Simulation summary

When amorphous solid Ta48Si12C40 (formed by rapid cooling of the melt) is calculated with r2SCAN on PBEsol geometries (remark: some light atoms bonded to each other; a learned potential made the glass), the rough share of the projected density of states at the Fermi level (on Ta) is 86 %, the rough share of the projected density of states at the Fermi level (on Si) is 3 % and the rough share of the projected density of states at the Fermi level (on C) is 11 %.
We ran r2SCAN on Pt on Ga's site in CuAu-I ordered InGaAs2 (P-4m2) (an ordered alloy, in its lowest form at each charge) (remark: the spin is unsure; not checked against measurements) and found that its lowest principal value of the elastic dipole (positive if it expands the crystal) (charge +1, Fermi level at the valence band top) is -5.5 eV, its middle principal value of the elastic dipole (positive if it expands the crystal) (charge +1, Fermi level at the valence band top) is -4.4 eV and its highest principal value of the elastic dipole (positive if it expands the crystal) (charge +1, Fermi level at the valence band top) is 8.0 eV.
When the ligand transfer F* + BCl3 → Cl* + BFCl2, which hands Cl to a top Ba atom (originally bonded to 7 F) on BaF2 surface with (111) orientation (1.48 nm² surface cell) is calculated with rev-vdW-DF2//r2SCAN+rVV10 (remark: r2SCAN+rVV10 missed its lab check on barriers; a lower path may exist; a more strongly bound state lies off this path; the saddle may be that of another motion), the overall barrier (largest rise from any state to a later one, desorption included) is 0.63 eV.
We ran DD-r2SCAN on a nearest-neighbor Sn_Hf–C_O pair in baddeleyite-type hafnium oxide (at the O site with 4 Hf neighbors (average distance 2.20 Å), spin moment 1 μB in the -1 charge state and 0 μB in the -2 charge state) (remark: one charge is never the lowest (negative U); such values missed their lab check) and found that its vertical emission energy if radiative (electron capture at charge -1) is 1.99 eV and its vertical photoionization energy (electron release from charge -2) is 4.02 eV.